RhSr (P6₃/mmc, hexagonal)
functional: r²SCAN
magnetic moment: 0.00 μ_B/atom